First-principles data

Formula; Space group; System; Method; Remark; Result
Ga3NAsSb; Imm2, #44; (100) facet, thickness t = 11.2 Å; DFT (r2SCAN); -; surface energy 0.29 J/m²
magnesium copper oxide Mg4CuO5; I4/mmm, #139; (110) facet, thickness t = 4.2 Å; DFT (PBEsol); -; "density of states within about 0.2 eV of the Fermi level 0.105 states/eV per atom; spin polarisation near the Fermi level 8.35 %; largest spin moment on one atom 0.139 μB"
ordered In0.5Ga1.5Te5; Cm, #8; -; HSE06+D3; -; "density 5.658 g/cm³; mean distance to the nearest neighbour 2.686 Å; lattice constant a 16.37 Å; lattice constant b 4.185 Å; lattice constant c 13.71 Å; β of the conventional cell 91.16 °"
MgYSc2Zn4; R-3m; (10-10) surface, 4.1 Å film; hybrid DFT (HSE06); -; density of states within about 0.2 eV of the Fermi level 0.651 states/eV per atom
SbAs2Se6; C2/c, #15; (110) facet, thickness t = 15.8 Å; DFT (r2SCAN); doubtful; density of states within about 0.2 eV of the Fermi level 0.217 states/eV per atom
intermetallic TiAu2; I4/mmm, #139; titanium-site magnesium, Mg doping level: 11.1%; r2SCAN+D3(BJ)-ATM; -; "density of states within about 0.4 eV of the Fermi level 0.489 states/eV per atom; spin polarisation near the Fermi level 25.91 %; net spin moment of the cell 2.614 μB; largest spin moment on one atom 0.567 μB"
intermetallic FeRu3Co2Ni2; Fmm2, #42; -; DFT (PBEsol); -; "density of states within about 0.4 eV of the Fermi level 1.336 states/eV per atom; spin polarisation near the Fermi level -2.21 %; largest spin moment on one atom 2.336 μB; energy of mixing from Ru2CoNi and Fe2CoNi in the Pmmm structure 4.840 meV/atom"
cesium copper antimonide Cs5CuSb2; R-3m, #166; neutral antimony-site vacancy, supercell of 32 atoms; hybrid DFT (HSE06); -; "calculated widest gap near the Fermi level 0.493 eV; net spin moment of the cell 1 μB; largest spin moment on one atom 0.058 μB"
intermetallic VCo7; P-6m2, #187; cobalt-site iron (site 2 of 3), 1 in every 21 substituted; DFT (r2SCAN); doubtful; "lattice constant a 4.992 Å; lattice constant c 4.039 Å; mean distance from the doped site to its 12 nearest neighbours 2.506 Å; change in volume per atom 0.537 %"
intermetallic Pt2AuAg8; C2/m, #12; (001) facet, thickness t = 18.3 Å; optB88-vdW; -; density of states within about 0.2 eV of the Fermi level 0.318 states/eV per atom
ordered PbSi0.5Ge3.5; Imm2, #44; -; PET-OMAD-S (machine-learned potential); -; bulk modulus 53 GPa
barium copper sulfur fluoride; -; film with its surfaces parallel to the (100) planes, approximately 8 Å thick; N12-SX; -; calculated smallest direct gap 2.684 eV
intermetallic Ta2NbMo8; C2/m, #12; -; hybrid DFT (HSE06); doubtful: it includes the strain energy of another functional's geometry; energy of formation -0.11 eV per atom
In4GaAs2Sb3; Imm2; (100) surface, 8.9 Å film; DFT-LDA; doubtful: it includes the strain energy of another functional's geometry; surface energy 0.52 J/m²
CdInPSe; -; (11-20) film, about 8 Å thick (on the ordered crystal's own axes); hybrid DFT (HSE06); -; ionization potential 5.96 eV
calcium metavanadate; C2/m, #12; -; DFT (r2SCAN); -; "calculated widest gap near the Fermi level 3.202 eV; calculated gap between filled and empty levels 3.202 eV"
Si2CN4; Aea2, #41; carbon-site tin, 1 in every 4 substituted; DFT-LDA; doubtful: it includes the strain energy of another functional's geometry; substitution energy 3.43 eV
intermetallic Cu5Al11; P4mm, #99; aluminum-site cadmium (site 7 of 7), Cd doping level: 9.09%; M11-L; -; density of states within about 0.4 eV of the Fermi level 0.331 states/eV per atom
aluminum orthovanadate; F-43m, #216; aluminum-site lead, 1 in every 8 substituted; DFT (r2SCAN); -; "calculated widest gap near the Fermi level 2.234 eV; calculated gap between filled and empty levels 0.594 eV"
Nb2AlC MAX phase; P63/mmc; -; HSE12+SOC; -; density of states within about 0.4 eV of the Fermi level 0.266 states/eV per atom
intermetallic Fe5GaAl2; I4/mmm, #139; -; PBEsol+DMFT; -; "largest lasting moment of a d shell in the paramagnet 2.161 μB; largest instantaneous moment of a d shell 2.498 μB"
niobium gallium fluoride NbGaF6; R-3, #148; niobium-site zirconium, 1 in every 4 substituted; LDA+U; doubtful: the moment doesn't fit the electron count, so bands are partly filled on this k-mesh; "net spin moment of the cell 0.863 μB; largest spin moment on one atom 0.120 μB"
intermetallic VRh; Cmmm, #65; (100) facet, thickness t = 17.3 Å; DFT (r2SCAN); -; density of states within about 0.2 eV of the Fermi level 0.967 states/eV per atom
CaAg4Zn2; I4/mmm; -; mTASK; -; density of states within about 0.2 eV of the Fermi level 0.283 states/eV per atom
bixbyite lanthanum(III) oxide; -; neutral lanthanum-site vacancy (site 2 of 2), supercell of 40 atoms; DFT (r2SCAN); -; "net spin moment of the cell 3 μB; largest spin moment on one atom 0.155 μB"
iridium monoboride; Cmcm, #63; -; r2SCAN+rVV10; -; density of states within about 0.4 eV of the Fermi level 0.123 states/eV per atom
scandium hafnium titanium antimonide ScHfTi2Sb2; I4mm, #107; (100) facet, thickness t = 3.9 Å; DFT (PBEsol); -; surface energy 1.71 J/m²
MgZn5S5Se; P3m1, #156; neutral zinc antisite on the magnesium site, 48-site supercell, all Δμ = 0 relative to the elemental phases; DFT (r2SCAN); -; defect formation energy 1.28 eV
zirconium telluride Zr5Te6; P-3m1, #164; zirconium-site bismuth (site 2 of 4), 1 in every 15 substituted; hybrid DFT (HSE06); -; density of states within about 0.4 eV of the Fermi level 0.405 states/eV per atom
Y8C4Bi; C2/m, #12; (110) facet, thickness t = 6.9 Å; optB88-vdW; doubtful: it includes the strain energy of another functional's geometry; surface energy 1.42 J/m²
intermetallic VCuAl; I4mm, #107; -; DFT (r2SCAN); -; "lattice constant a 2.712 Å; lattice constant c 10.66 Å"
TiNb2Sn; P42/mmc; neutral Sn vacancy, 32-atom cell, from the pure elements; PET-MAD-S 1.6 (machine-learned potential); -; defect formation energy 4.17 eV